Simulation summary

Q: What does DD-r²SCANH give for LuAlB₂O₆ (space group R3̄)?
A: The strong-absorption onset (α = 10 μm⁻¹) is 9.851 eV, the reflectance R at λ = 589 nm is 6.291 %, the real part of the complex refractive index at 589 nm is 1.670, the k at 589 nm is 0.000, the real part of the complex refractive index at 193 nm is 1.779 and the k at 193 nm is 0.000.

Task: estimate the r²SCAN result for La₇YO₁₂ (space group Pm).
Answer: strong-absorption onset (α = 10 μm⁻¹) 4.561 eV, reflectance R at λ = 589 nm 14.44 %, real part of the complex refractive index at 589 nm 2.226, k at 589 nm 0.000, real part of the complex refractive index at 193 nm 2.491 and k at 193 nm 1.123

Task: estimate the r²SCAN result for Pb₂SnZr₃O₉ (space group Cmmm).
Answer: strong-absorption onset (α = 10 μm⁻¹) 3.474 eV, reflectance R at λ = 589 nm 20.93 %, real part of the complex refractive index at 589 nm 2.687, k at 589 nm 0.000, real part of the complex refractive index at 193 nm 2.405 and k at 193 nm 1.904

Q: What does evGW0@r²SCAN give for ZnPb₃O₄ (space group Amm2)?
A: The strong-absorption onset (α = 10 μm⁻¹) is 2.358 eV, the reflectance R at λ = 589 nm is 23.64 %, the real part of the complex refractive index at 589 nm is 2.862, the k at 589 nm is 0.280, the real part of the complex refractive index at 193 nm is 2.016 and the k at 193 nm is 1.348.

Task: estimate the r²SCAN result for Fr₃RbBrCl₃ (space group Amm2) (at the lattice parameters of Fr₃KBrCl₃).
Answer: strong-absorption onset (α = 10 μm⁻¹) 5.816 eV, reflectance R at λ = 589 nm 6.060 %, real part of the complex refractive index at 589 nm 1.653, k at 589 nm 0.000, real part of the complex refractive index at 193 nm 1.998 and k at 193 nm 0.268

Q: What does HSE give for CsNaO₈BrCl (space group R3m)?
A: The strong-absorption onset (α = 10 μm⁻¹) is 7.213 eV, the reflectance R at λ = 589 nm is 4.869 %, the real part of the complex refractive index at 589 nm is 1.566, the k at 589 nm is 0.000, the real part of the complex refractive index at 193 nm is 1.765 and the k at 193 nm is 0.006.

Task: estimate the DD-PBE0 result for Cs3ScF6 (space group Fm-3m).
Answer: strong-absorption onset (α = 10 μm⁻¹) 11.85 eV, reflectance R at λ = 589 nm 3.029 %, real part of the complex refractive index at 589 nm 1.421, k at 589 nm 0.000, real part of the complex refractive index at 193 nm 1.476 and k at 193 nm 0.000

Task: estimate the DFT-LDA result for Sn3GeTe4 (space group P2/c).
Answer: strong-absorption onset (α = 10 μm⁻¹) 0.733 eV, reflectance R at λ = 589 nm 73.09 %, real part of the complex refractive index at 589 nm 3.289, k at 589 nm 5.522, real part of the complex refractive index at 193 nm 1.327 and k at 193 nm 1.887

Q: What does HSEsol give for BiTaS₄ (space group Pnna)?
A: The strong-absorption onset (α = 10 μm⁻¹) is 1.390 eV, the reflectance R at λ = 589 nm is 51.09 %, the real part of the complex refractive index at 589 nm is 4.702, the k at 589 nm is 2.438, the real part of the complex refractive index at 193 nm is 1.636 and the k at 193 nm is 1.773.

Task: estimate the HSE06+D3(BJ) result for AgCuS (silver copper sulfide) (space group Ima2).
Answer: strong-absorption onset (α = 10 μm⁻¹) 2.426 eV, reflectance R at λ = 589 nm 28.80 %, real part of the complex refractive index at 589 nm 3.308, k at 589 nm 0.160, real part of the complex refractive index at 193 nm 1.962 and k at 193 nm 1.517

Task: estimate the HSE06+D3(BJ) result for CuC2N3 (space group Cmcm) (+1.2% shear strain between [001] and [100]).
Answer: strong-absorption onset (α = 10 μm⁻¹) 3.871 eV, reflectance R at λ = 589 nm 13.18 %, real part of the complex refractive index at 589 nm 2.140, k at 589 nm 0.000, real part of the complex refractive index at 193 nm 2.179 and k at 193 nm 1.330

Q: What does HSE give for SrCaS₄ (space group P4/nbm)?
A: The strong-absorption onset (α = 10 μm⁻¹) is 4.017 eV, the reflectance R at λ = 589 nm is 15.96 %, the real part of the complex refractive index at 589 nm is 2.330, the k at 589 nm is 0.000, the real part of the complex refractive index at 193 nm is 2.724 and the k at 193 nm is 1.990.